BaCuGe (P63/mmc, #194)
functional: r2SCAN, from the optical spectrum
plasma energy of the free electrons: 4.37 eV

La2I (P-3m1, #164)
functional: GGA-PBEsol
formation energy: -0.6 eV/atom

GeCl2 (Pbcn)
functional: HSE
calculated band gap: 3.5 eV

Pd3TlInSe2 (R-3m, #166)
functional: GGA-PBE
volume: 21 Å³/atom

silver(I) selenite (Cm, #8)
functional: rev-vdW-DF2
density: 6.00 g/cm³
energy above competing phases: 64 meV/atom
experimental value: Ag2SeO3 (P21/c): density 5.93 g/cm³ (298 K)

YGaC3 (P6/mmm, #191)
functional: r2SCAN, for the best-conducting or the mean polarisation
energy of the lowest plasmon for the best-conducting or the mean polarisation: 8.96 eV

BeCN2 (I-4m2, #119)
functional: DD-RSH-CAM
calculated band gap: 6.3 eV

TlYSe2 (P63/mmc, #194)
functional: r2SCAN+rVV10, averaged at 300 K
mean hole mass: 0.30 mₑ